When a vacancy of Ga next to interstitial H in InGaZnO4 (P2/m) (Ga and Zn ordered in rows, charge -1, spin 1/2, about C1 symmetry, nucleus: O with 2 Ga at 1.89 to 2.18 Å and 2 Zn at 1.98 to 1.99 Å, 2.55 Å from the atom with the most spin) is calculated with r2SCAN on HSE06 geometries (remark: this charge is never the stable one), the spin-up minus spin-down electron count in the atom's Voronoi cell is 0.089 electrons.
When a Cr dopant on a Mo site in 2H-molybdenum disulphide is calculated with DD-RSH-CAM (remark: this method missed its lab check on levels), the emission linewidth at 300 K for hole capture by the -1 charge state is 0.19 eV.
When a short-circuited Ti(0001)/ZrO₂(111)/Ti(0001) capacitor with a polar Pca2_1 film (6 cation planes thick, hcp Ti strained to fit the film, single domain, polarization counted from cubic fluorite, at the interface that the polarization points toward) is calculated with r2SCAN+rVV10 (remark: not checked against measurements; the electrode is strained by up to 7.4%; an electrode reconstructed; an interface reacted), the distance between the film's outermost cation plane and the first electrode plane is 2.65 Å, the buckling of the first electrode layer is 1.22 Å, the net Bader charge on the half of the electrode adjacent to the interface is 4.90 e/nm², the average Bader charge of the film's outermost O atoms is -1.41 e and the signed distance from the film's outermost cation plane to its outermost oxygen atom (outward positive) is 2.65 Å.
We ran ωB97M-V//ωB97X-D3(BJ) on gas-phase WO₂(OH) fragmentation yielding WO₂ and OH (remark: not checked against measurements; spin-contaminated) and found that its bond dissociation energy D_0 is 5.32 eV.
When the reaction O-H* + MoO2Cl2 → O-MoOCl2(OH)* on amorphous MoO₃ with 4.1 OH/nm² (model of the native oxide on Mo) (1.46 nm² periodic slab, gas held at 10 Pa) is calculated with transition-state theory on rev-vdW-DF2//r2SCAN+rVV10 (remark: this method missed its lab check on sticking probabilities; an approximate top, which may be no true saddle; one patch of a glass that a learned potential made; with estimated vibrations), the log10 of the forward rate constant from the adsorbed state (s⁻¹) at 250 °C is 8.4.
When a surface Co atom (bonded to 7 Si, and to Si of the adsorbate; 0.4 Å below the adsorbate-free surface's top heavy atom) beside reacted SiH(NMe2)3 (split into C6H18N3Si (on Co and Si) and H (on Co)) on clean Si-Co-Si trilayer-terminated CoSi₂(111) (at a coverage of 0.91/nm²) is calculated with PBEsol ΔSCF on r2SCAN+rVV10 geometries (remark: its lab check passed, but had no case like this; other products may be lower), the binding energy offset of the cobalt 2p3/2 photoemission peak from the substrate's own peak is 0.29 eV.
We ran optB88-vdW//r2SCAN+rVV10 on the reaction SiH4 → SiH3* + H* on amorphous Al₂O₃ film surface with an areal OH density of 7.2/nm² (1.11 nm² of surface per supercell) (remark: not checked against measurements; one patch of a glass that a learned potential made; the slab has a lower form) and found that its reaction energy to the adsorbed products relative to the separated reactants (annealed surface) is 0.21 eV.
When the Pt(CH₃)₂···CH₃CH₂I precursor complex on the gas-phase oxidative-addition pathway to Pt(C₂H₅)(CH₃)₂I (multiplicity: singlet) is calculated with ωB97X-D3(BJ), the ΔS with respect to the free reactants at 298 K and 1 bar is -153.2 J/(mol K) and the Hirshfeld group charge Q of the atoms originating from the first reactant is -0.18 e.
When rocksalt-structured Al₀.₈₃Sc₀.₁₇N with substitutional Y at a cation fraction of 12.5% (0 GPa, Al₃₄Sc₈Y₆N₄₈ quasirandom supercell, single configuration) is calculated with r2SCAN+rVV10 (remark: this method missed its lab check), the ΔE vs. wurtzite (B4) is 225.4 meV per formula unit.
When In migration along the Σ5 (210)[001] symmetric tilt grain boundary in fcc Cu is calculated with RPBE (remark: the same calculation in r2SCAN missed its lab check), the solute segregation energy from the preferred site in bulk copper (negative for binding) is -0.80 eV.
When the etch step (*Si)2(*SiCl)GeCl + HCl(g) → (*Si)(*SiCl)GeCl2 + *SiH (HCl breaking the Ge-Si back bond; Ge in place of the reacting Si atom) on Si(100)-(2×1), with one Cl on each dimer atom (1.18 nm² cell) is calculated with transition-state theory on rev-vdW-DF2//r2SCAN+rVV10 (remark: r2SCAN+rVV10 missed its lab check on barriers; a lower path may exist), the log10 of the reaction rate per free site (s⁻¹) from the gas at 1 Torr and 25 °C is -20.6, the log10 of the reaction rate per free site (s⁻¹) from the gas at 1 Torr and 250 °C is -10.6, the log10 of the reaction rate per free site (s⁻¹) from the gas at 1 Torr and 600 °C is -5.1 and the log10 of the kinetic constant in s⁻¹ for the adsorbed molecule passing over the barrier at 25 °C is -14.1.
When a 5-atom Mo cluster on TiN(111), with a full layer of F in the places of the next N (lowest form found, unreacted with the surface) is calculated with r2SCAN+rVV10 (remark: this method missed its lab check; a larger cell may hold a lower, longer shape; rests on an intact structure that is metastable against reacting with the surface; an idealized termination), the reaction energy for cluster(N) → cluster(N−1) + isolated adatom, all adsorbed is 3.60 eV.
We ran harmonic transition-state theory on r2SCAN+rVV10//rev-vdW-DF2 on loss of one Cl atom from adsorbed SiCl₃F to the surface, forming SiCl₂F* and Cl*, on Si-terminated Mo₃Si(110) (remark: the same calculation in rev-vdW-DF2 missed its lab check on barriers; DFT didn't follow the whole path) and found that its log10(k_1/s⁻¹), forward step, T = 200 °C is 9.1, its log10(k_1/s⁻¹), forward step, T = 300 °C is 9.6, its log10(k_1/s⁻¹), forward step, T = 400 °C is 10.0, its log10 k_b (s⁻¹ per site, unit coverages) at 300 °C is 1.7 and its log10 of the reaction probability per gas-surface collision at 300 °C is -2.9.
We ran transition-state theory on ωB97M-V//r2SCAN+rVV10 on the reaction O-H* + SiMe3(NMe2) → O-SiMe3* + HNMe2 (SiMe3(NMe2) = (dimethylamino)trimethylsilane) on methylated amorphous SiO₂ with 2.8 Si-CH₃/nm² and 1.4 OH/nm² (model of SiOCH) (1.45 nm² periodic slab, gas held at 10 Pa) (remark: r2SCAN+rVV10 missed its lab check on sticking probabilities; one patch of a glass that a learned potential made; the slab may have a lower form) and found that its log10 of net reaction events per site per second at 150 °C, disregarding competing reactions is 0.1, its log10 of net reaction events per site per second at 250 °C, disregarding competing reactions is -0.4, its log10 of net reaction events per site per second at 350 °C, disregarding competing reactions is -0.6 and its log10 of net reaction events per site per second at 450 °C, disregarding competing reactions is -0.8.
We ran RPBE//rev-vdW-DF2 on the reaction H2* + Cl* → HCl* + H* on Si-terminated TiSi(210) (axes b < c < a) (remark: not checked against measurements) and found that its reaction energy at infinite separation of the adsorbed species is 1.14 eV.
When the gas-phase dissociative ionization e⁻ + Si(OH)(OEt)2 → Si(OH)(OEt) + OEt⁺ (rearranged) + 2 e⁻ is calculated with ωB97M-V//ωB97X-D3(BJ) (remark: not checked against measurements), the thermochemical reaction threshold ΔE(0 K) is 8.86 eV.
When O in place of one Ru atom 4.2 Å below the Ru/Si-terminated CsCl-type RuSi(110) surface (O relaxes off the site) is calculated with r2SCAN+rVV10 on rescaled rev-vdW-DF2 geometries (remark: the same calculation in rev-vdW-DF2 missed its lab check on pure metals), the O-for-Ru substitutional energy with μ(O) = E(H₂O, gas) − E(H₂, gas) and μ(Ru) = E(solid Ru) per atom is 3.96 eV.
When the reaction O-H* + MoO2Cl2 → O-MoOCl2(OH)* on hydroxylated monoclinic ZrO₂(-111) with 4.5 bridging OH nm⁻² (1.33 nm² periodic slab, gas held at 10 Pa) is calculated with transition-state theory on ωB97M-V//r2SCAN+rVV10 (remark: r2SCAN+rVV10 missed its lab check on sticking probabilities; includes a rearrangement of the surface; with estimated vibrations), the log10 of the forward rate constant from the adsorbed state (s⁻¹) at 250 °C is -1.2.
When Al(Me-amd)(C₂H₅)* → Al(C₂H₅)* + Me-amd* on Al/Ni-terminated NiAl(110) (Me-amd: N,N'-dimethylacetamidinate) is calculated with RPBE//rev-vdW-DF2 (remark: DFT didn't follow the whole path), the reaction barrier measured from the adsorbed reactant is 0.71 eV.
When SiCl₃CH₃ on Si-terminated HfSi(210) (b < c < a setting) is calculated with optB88-vdW//rev-vdW-DF2 (remark: the same calculation in rev-vdW-DF2 missed its lab check), the chemisorption or physisorption energy (negative if bound) is -0.80 eV and the formation energy w.r.t. CH₄(g) + SiH₄(g) + HCl(g) + H₂(g) is -3.26 eV.
When the reaction P-O + NH3 → P-NH2 + H-O of one molecule with one P-O bond in P-doped silica glass (PSG, atomic P/Si = 1/8, Si₃₂P₄O₇₄ supercell) (activated complex at one representative 1.56 Å bond, target P linked to 4 O, leaving-group O linked to 1 P and 1 Si at 143° to that bond) is calculated with r2SCAN+rVV10 (remark: the glass is a bond-switching model; the highest of 2 saddles; the H passes by way of another atom; a higher saddle may lie on the way), the Bader atomic charge Q of the attacked phosphorus centre is 3.67 e, the q_Bader(leaving O) is -1.58 e, the Bader charge on the N atom of the molecule is -1.41 e and the Bader charge on the transferred H atom is 0.58 e.
We ran B2GP-PLYP-D3(BJ)//ωB97X-D3(BJ) on the reaction PdCl₂(g) → PdCl(g) + Cl(g) (remark: not checked against measurements) and found that its bond dissociation energy D_0 is 2.11 eV.
When m-Hf₀.₅Zr₀.₅O₂ (space group P21/c) with substitutional La at 3.12% and Ga at 3.12% of cation sites plus charge-compensating vacancies at 1.56% of O sites (0 GPa, Hf₁₅Zr₁₅LaGaO₆₃ quasirandom supercell, single configuration) is calculated with DFT (r2SCAN) (remark: not checked against measurements), the total energy difference with respect to the polar Pca2_1 polymorph is -36.6 meV per formula unit.
We ran ωB97M-V//ωB97X-D3(BJ) on the gas-phase dissociative electron attachment e⁻ + SiMeI3 → SiMeI2 + I⁻ (remark: not checked against measurements) and found that its thermochemical reaction threshold ΔE(0 K) is 0.11 eV.